[DFT (r2SCAN)] Al3FeTi2 (#194), Mn_Fe center, 16.7% Mn-doped: DOS near EF (about ±0.4 eV) = 0.794 states/eV per atom, near-EF spin polarization = -1.19 %, cell spin magnetic moment = 20.58 μB, maximum atom-resolved spin moment = 2.854 μB
[MVS] Si3CGe2 (#8): DOS near EF (about ±0.4 eV) = 0.026 states/eV per atom
[GAM] CoTaHf3Zr (#44): DOS near EF (about ±0.4 eV) = 1.067 states/eV per atom, near-EF spin polarization = -1.25 %, maximum atom-resolved spin moment = 0.959 μB
[DFT (r2SCAN)] ZnPd3Sr2Si4 (#115), As_Si center (site 2 of 3), 12.5% As-doped: DOS near EF (about ±0.4 eV) = 0.404 states/eV per atom
[hybrid DFT (HSE06)] SnCu3 (#194), Re_Cu center, 1 of 18 replaced: DOS near EF (about ±0.4 eV) = 0.273 states/eV per atom
[hybrid DFT (HSE06)] AuNi4Hf (#216), neutral Va_Ni center, periodic cell with 24 atoms: DOS near EF (about ±0.4 eV) = 0.459 states/eV per atom
[vdW-DF3-opt2] Al3NiHf2 (#166), neutral Va_Hf center, periodic cell with 24 atoms: DOS near EF (about ±0.4 eV) = 0.714 states/eV per atom
[DFT (r2SCAN)] PdScP (#157), Pt_Pd center, 1 of 9 replaced (remark: doubtful: the average over energy may be far from the value at the Fermi level itself, and can even change the other way): DOS near EF (about ±0.4 eV) = 0.208 states/eV per atom
[hybrid DFT (HSE06)] AlNiPdTi (#216), neutral Ti_Ni center, periodic cell with 32 atoms: DOS near EF (about ±0.4 eV) = 0.422 states/eV per atom, near-EF spin polarization = -7.51 %, cell spin magnetic moment = 9.305 μB, maximum atom-resolved spin moment = 1.535 μB
[hybrid DFT (HSE06)] Hf4ZnGaN2 (P-6m2), Co substituting for Zn, 1 in 4: DOS near EF (about ±0.4 eV) = 0.280 states/eV per atom
[DFT (r2SCAN)] Mn4CrSe8 (R-3m), Co substituting for Mn (site 1 of 2), 1 in 8: DOS near EF (about ±0.4 eV) = 0.377 states/eV per atom, near-EF spin polarization = 36.61 %, cell spin magnetic moment = 32.26 μB, maximum atom-resolved spin moment = 4.333 μB
[r²SCAN+rVV10] Ni3PdSe6 (#146): DOS near EF (about ±0.4 eV) = 0.547 states/eV per atom
[SCAN+rVV10] SrPt3P (C2/m): DOS near EF (about ±0.4 eV) = 0.401 states/eV per atom
[DFT (r2SCAN)] Mo4VGe3 (#15), neutral Mo_V center, periodic cell with 32 atoms: DOS near EF (about ±0.4 eV) = 0.577 states/eV per atom
[DFT (PBEsol)] NiPtS2 (I4122): DOS near EF (about ±0.4 eV) = 0.454 states/eV per atom, E_mix (ref. PtS and NiS, both P42/mmc) = 17.09 meV per atom
[LAK] In2AuPd5 (#139), neutral Va_Au center, periodic cell with 32 atoms: DOS near EF (about ±0.4 eV) = 0.430 states/eV per atom
[DFT (PBEsol)] NiMg7O8 (#123), In_Mg center (site 3 of 4), 1 of 28 replaced (remark: doubtful: the moment doesn't fit the electron count, so bands are partly filled on this k-mesh): DOS near EF (about ±0.4 eV) = 0.075 states/eV per atom, near-EF spin polarization = -58.28 %, cell spin magnetic moment = 6.554 μB, maximum atom-resolved spin moment = 1.341 μB
[DFT (r2SCAN)] CoRu5 (#164), Ag_Ru center (site 5 of 5), 2.5% Ag-doped: DOS near EF (about ±0.4 eV) = 0.874 states/eV per atom, near-EF spin polarization = -7.92 %, cell spin magnetic moment = 12.28 μB, maximum atom-resolved spin moment = 1.807 μB
[BEEF-vdW] PtHf4Se6Te4 (#156), P_Te center (site 4 of 4), 8.33% P-doped: DOS near EF (about ±0.4 eV) = 0.214 states/eV per atom
[DFT-LDA] Al2Ga3P3Sb2 (#160), Se_Sb center (next to 4 Ga), 1 of 8 replaced: DOS near EF (about ±0.4 eV) = 0.156 states/eV per atom
[rSCAN] BiZnTi6 (#187), neutral Va_Ti center (site 1 of 2), periodic cell with 24 atoms: DOS near EF (about ±0.4 eV) = 1.143 states/eV per atom
[DFT (r2SCAN)] Sn4TaTi (#140), neutral Va_Ta center, periodic cell with 24 atoms: DOS near EF (about ±0.4 eV) = 0.592 states/eV per atom
[DFT (PBEsol)] A15 Nb3Pt (Pm-3n), Ca substituting for Pt, 1 in 8: DOS near EF (about ±0.4 eV) = 1.052 states/eV per atom
[r²SCAN+SOC] Al2GaY (#123): DOS near EF (about ±0.4 eV) = 0.315 states/eV per atom